First-principles data

Formula	System	Functional	Remark	La segregation energy with respect to the middle of the slab (negative values favour segregation) [eV per La]
a free-standing (001) film of 6 cation layers cut from polar orthorhombic (Pca21) Hf0.5Zr0.5O2	polar axis c, Hf and Zr in alternate planes, 1×2 cell, with 2 × (OH⁻ added on the positive face and H⁺ added on the negative face), doped with 2 La for Hf and 1 O vacancy per 53 Å² cell, dopants in the outermost cation layer at the polarization's positive face	PBEsol on r²SCAN+rVV10 geometries	the same calculation in r2SCAN+rVV10 missed its lab check; includes a lasting rearrangement of the host; includes a rearrangement of a face with the dopants in the middle	-0.769